DFT results

formula  symmetry  case  functional  remark  result  lab value
MoAs2  C2/m  (100) surface, 3.9 Å film  r²SCAN  -  electronic DOS in a window of about ±0.2 eV centered on the Fermi energy 0.657 states/eV per atom  -
ScVSiGe  Pmc21  (010) surface, 10.1 Å film  PET-OMAD-S (machine-learned potential)  -  surface energy σ 1.90 J/m^2  -
NiB  Cmcm  (001) surface, 7.5 Å film  PBE  -  electronic DOS in a window of about ±0.2 eV centered on the Fermi energy 0.371 states/eV per atom  -
GaAlN$_2$(11-20) slab  P3m1, #156  9.4 Å film  PBEsol  -  avg. NN distance r$_{NN}$ 1.865 Å; slab thickness between the outermost nuclei 7.980 Å; minimum nearest-neighbour distance 1.797 Å  -
4H-BaMnO$_3$  -  neutral missing Ba atom (VBa) (site 2 of 2), 40-atom cell, from the pure elements  PBEsol  not the ground state  E$_{form}$ 7.88 eV  -
C40 CrSi2  P6222  (0001) surface, 6.4 Å film  MACE-MPA-0 (machine-learned potential)  -  surface energy σ 1.67 J/m^2  -
MgZnO$_2$  Pmc2$_1$, #26  Y atom occupying a Mg lattice site (YMg), 1 in 8  PBEsol  -  calculated largest energy gap near the Fermi level 1.967 eV; calculated energy gap between occupied and unoccupied states 0.000 eV  Mg0.5Zn0.5O (alloy): band gap 4.5 eV (film)
NaBiSSe(100) slab  Pmn2$_1$, #31  6.3 Å film  PBE0@PBE  -  ionization energy 5.37 eV  -